## cleavage of the Si–Si bond in the Si cluster model Si(SiH3)(OH)2-SiH3 by HF in water, 4 further explicit waters, etchant at 1 mol/L, associative path
DLPNO-CCSD(T)/CBS//B3LYP-D4 plus ωB97M-V/SMD solvation results
remark: this method missed its lab check
ΔG of the reactant complex vs. separated reactants (25 °C): 23.8 kJ/mol
ΔG‡(TS1) vs. separated reactants (Si–F formation, 25 °C): 72.0 kJ/mol
relative Gibbs energy of the intermediate adduct (25 °C, separated reactants taken as zero): 53.2 kJ/mol
G_rel of TS2 (Si–Si scission + 2 H transfers, 25 °C, zero at isolated reactants): 80.8 kJ/mol
ΔGPC relative to isolated reactants (T = 25 °C): -108.7 kJ/mol

## amorphous GeSe, one H2O molecule, at one cell's lowest site, centred 2.83 Å from the nearest atom of the undisturbed glass, closest contact H to Se 2.36 Å
rev-vdW-DF2 on r²SCAN+rVV10 geometries results
remark: not checked against measurements; a learned potential made the glass
incorporation energy relative to the isolated gas species (negative if bound): -0.53 eV

## Al2Au (Fm-3m, no. 225), point defect Ge(Al), rich limits set by the pure elements or spontaneous vacancies, ignoring other compounds
r2SCAN results
remark: not checked against measurements
heat of solution of bulk germanium at the Au-rich limit: 0.28 eV
heat of solution of bulk germanium at the Al-rich limit: 1.01 eV

## hexagonal La2O3 (P-3m1), Hf on La's site next to a vacancy of O, in its lowest form at each charge
HSE06 results
remark: the supercell may bias an open shell's anisotropy; not checked against measurements
algebraically smallest eigenvalue of Pij, the elastic dipole tensor, in the +2 charge state with EF at the valence-band edge (positive if the crystal expands): -11.5 eV
intermediate principal value of the force dipole tensor (elastic dipole, positive for dilation of the crystal) in the +2 charge state, EF at the valence band top: -11.4 eV
P_max(q = +2, EF = E_VBM), largest eigenvalue of the elastic dipole tensor (positive = expansion): -1.4 eV